PbSn3Se2Te2 (I4/mmm) | DFT-LDA | cell volume per atom: 28 Å³/atom
SiGeO4 (P63mc) | r²SCAN+D3(BJ) | cell volume per atom: 19 Å³/atom
ZnPbO2 (P4/nmm), neutral missing Zn atom, 32-atom cell | GGA-PBEsol (remark: doubtful: the moment doesn't fit the electron count, so bands are partly filled on this k-mesh) | total spin magnetic moment of the cell: 0.935 μB | maximum site-projected spin moment: 0.101 μB
AlCl3 (aluminum chloride) (C2/m), nanosheet, 3 layers | r²SCAN+D3(BJ) | E_vac − E_CBM: 2.2 eV
Al2GaNP2(100) surface (I-4m2), 3.7 Å film | HSE06@PBE | IP: 5.6 eV
titanium dioxide-B(001) surface, 12.5 Å film | DFT-LDA (remark: doubtful: it includes the strain energy of another functional's geometry) | surface formation energy: 0.9 J/m²; vs observed: TiO2 (rutile, P42/mnm): mean surface energy = 2.2 J/m² (surface enthalpy)
Na2S (sodium sulfide) (Pnma), neutral missing Na atom (3-fold site), 24-atom cell | GGA-PBEsol | calculated largest gap near EF: 2.286 eV | calculated electronic gap between occupied and empty levels: 0.000 eV
Te8Se(100) surface (C2), 14.8 Å film | HSE06@PBE | calculated bandgap energy: 0.9 eV
Li4Au2GaPb (R3m), In substituting for Pb, 1 in 4 | GGA-PBE | ΔE_sub: -0.3 eV
ZrMoSi (Fmmm), (110) surface, 8.8 Å film | GGA-PBEsol | electronic DOS in a window of about ±0.2 eV centered on the Fermi energy: 0.928 states/eV per atom
LuBiV2O8 (I-4) | rSCAN (remark: doubtful: it includes the strain energy of another functional's geometry) | E_f: -2.7 eV atom⁻¹
Al4Ni3 (P-1), neutral missing Al atom (site 1 of 2), 35-atom cell, Al-rich | DFT-LDA (remark: doubtful: it includes the strain energy of another functional's geometry) | energy of formation: 2.9 eV